Formula; System; Theory; Remark; Result
wurtzite AlN; P_N, charge +1, spin 1/2, about C3v symmetry, nucleus: Al with 3 N at 1.85 to 1.88 Å and 1 P at 2.22 Å, 2.22 Å from the atom with the most spin, mean of 3 alike; r2SCAN on HSE06 geometries; the isotropic part lacks core polarization; "²⁷Al isotropic hyperfine coupling constant -12.8 MHz; axial part b of the aluminum-27 hyperfine interaction (A∥ = A_iso + 2b) 1.27 MHz"
substitutional Ni on the Al site at the Σ5(310)[001] symmetric tilt grain boundary of CsCl-type RuAl; 3.55 at/nm² of solute; r2SCAN + Landauer transport; "this method missed its lab check on pure metals' clean boundaries; what a magnetic solute adds depends strongly on the functional; the functionals differ on the solute's moment; may not be converged"; "spin-up resistance-area product 5.19 fΩ m²; specific resistance of the spin-down channel 4.98 fΩ m²"
Si(111), with one Cl on each top Si atom, after replacing 7.8 Cl per nm² by F; 1.15 nm² cell; HSE06//r2SCAN+rVV10; r2SCAN+rVV10 missed its lab check on level shifts; E_vac(modified) − E_vac(unmodified), each relative to the potential deep in the slab 0.84 eV
substitutional Cl at the Ni site 2.1 Å below the Al/Ni-terminated NiAl(110) surface; -; rev-vdW-DF2; this method missed its lab check on pure metals; "substitutional defect formation energy E_f (Cl source: gaseous HCl − ½ H2, Ni sink: ferromagnetic solid Ni) 3.36 eV; E_seg (vs. equivalent site 4.2 Å deep, negative when this site is preferred) -0.63 eV"
gas-phase electron-impact dissociative ionization e + RhF5 → RhF4⁺ + F + 2e; -; ωB97M-V//ωB97X-D3(BJ); "not checked against measurements; a ground state's spin is unsure"; 0 K thermochemical threshold energy 13.75 eV
a Si dangling bond (backed by two Si and one O) near the interface of HfO2/SiO2 on Si(001); 0.6 Å into the Si from interface 1, the upper (001) face of Si against SiO2, total charge 0, reaction: Si-H → bare Si + H in a nearby bond; DFT (r2SCAN); "one path at one site in one model; the products have a lower arrangement; only H's modes are counted; the same calculation in HSE06 missed its lab check"; "zero-point energy contribution to the forward reaction barrier for hydrogen (¹H) -0.065 eV; zero-point energy of the transition state minus that of the reactant state, with deuterium -0.046 eV; ZPVE correction to the reverse reaction barrier with H -0.060 eV; ZPVE correction to the reverse reaction barrier with D -0.043 eV; ZPE(final state) − ZPE(initial state), H isotope -0.005 eV; zero-point energy correction to the reaction energy, with deuterium -0.004 eV"
In-Ga-Zn oxide (amorphous, 2:1:3 metal atomic ratio); "O atom (bonded to 1 In, 1 Ga and 2 Zn; 3.32 Å from the defect) at an O vacancy holding one H (charge -1; as H on metal; the missing O was bonded to 1 In, 1 Ga and 2 Zn; nearest metals In at 1.9 Å, Ga at 1.9 Å, Zn at 2.4 Å, Zn at 2.4 Å and Zn at 3.4 Å)"; DFT (r2SCAN); "not checked against measurements; a learned potential made the glass; it may ionize in a larger cell; metals trap two of the electrons, and in HSE06 such forms are almost never as stable as charge +1; without the cell's charged background, about 0.2 eV higher per unit of positive charge; with the core hole its sign may differ"; "ΔEB(O 1s, initial state) with respect to the pristine-film O average 0.22 eV; O 1s binding energy shift in the initial-state approximation, relative to the same atom without the defect 0.01 eV"
TiO2 in the rutile structure with Ti partially replaced by Al and Ta (1 and 1, respectively, in 8 formula units); (001) film, biaxial strain η = +2%, minimum-energy configuration among those sampled, Cm space group, ideal rutile coordinates with a ≤ b, single domain, strain-clamped, at 0 K; DFT (PBEsol); "the same calculation in r2SCAN+rVV10 missed its lab check; the cell is polar, so this may be a frozen ferroelectric's response; undoped rutile TiO2 comes out much too soft"; "minimum eigenvalue of the total (electronic + ionic) dielectric tensor 87.2; second-largest eigenvalue of the total (electronic + ionic) dielectric tensor 133; static dielectric constant κ along the highest-permittivity principal axis 650"